Simulation summary

With PET-OMat-S (machine-learned potential), we obtain for Mo4Ag (space group I4/m, no. 87) a Voigt–Reuss–Hill shear modulus of 65.04 GPa, an E_VRH of 176.0 GPa, an elastic modulus C11 of 275.5 GPa, an elastic modulus C12 of 141.0 GPa, an elastic modulus C13 of 163.0 GPa and an elastic modulus C33 of 326.4 GPa.
With SevenNet-l3i5 (machine-learned potential), we obtain for MgGa2Te3Se (space group P1, no. 1) a Voigt–Reuss–Hill shear modulus of 14.41 GPa, an E_VRH of 36.74 GPa, a Poisson's ratio (Voigt–Reuss–Hill average) of 0.275, a polycrystalline longitudinal sound velocity of 3.157 km/s, a S-wave velocity of the polycrystalline material of 1.758 km/s and a Debye temperature from elastic constants of 183.9 K.
Calculations on BaSr2As2 (space group P-3m1, no. 164) with r2SCAN yield a Voigt–Reuss–Hill shear modulus of 16.60 GPa, an E_VRH of 42.51 GPa, an elastic modulus C11 of 59.47 GPa, an elastic modulus C12 of 28.14 GPa, an elastic modulus C13 of 24.52 GPa and an elastic modulus C33 of 32.95 GPa.
With SevenNet-0 (machine-learned potential), we obtain for RbLiSO4 (space group F-43m) a Voigt–Reuss–Hill shear modulus of 13.07 GPa, an E_VRH of 35.23 GPa, an elastic modulus C11 of 46.70 GPa, an elastic modulus C12 of 34.47 GPa, an elastic modulus C44 of 21.61 GPa and a Poisson's ratio (Voigt–Reuss–Hill average) of 0.348.